Computed values

## (101) surface of α-cristobalite SiO$_2$ with 4.9 Q³ silanols/nm², band of the rock of CH3 bonded to Si (mixed with the antisymmetric Si-C stretch of CH3 bonded to Si; the 2nd highest in wavenumber of 3 such; 2 modes per cell) at the reacting site after the step Hf-O-H* + SiMe3(NMe2) → Hf-O-SiMe3* + HNMe2 (earlier: HfCl4 binds at O-H and loses Cl as HCl, then H2O replaces the grafted group's Cl with OH, releasing HCl (three times)), cell covering 1.6 square nanometres
r2SCAN+rVV10 results
remark: not checked against measurements; the product may have lower forms
infrared intensity (per cell, field normal to the surface): 19 km/mol

## a-InGaZnO$_4$ surface at a coverage of 6.9 OH/nm², band of the C-C stretch of CH3 bonded to C (mixed with the rock of CH3 bonded to C; the higher in wavenumber of 2 such; one mode per cell) at the reacting site before the step O-AlMe(OiPr)* + H2O → O-Al(OH)(OiPr)* + CH4 (earlier: AlMe2(OiPr) monomer binds at O-H and loses Me as CH4), cell covering 1.2 square nanometres
rev-vdW-DF2 results
remark: not checked against measurements; one small patch, and a learned potential made the glass
infrared intensity (per cell, field normal to the surface): 1.1 km/mol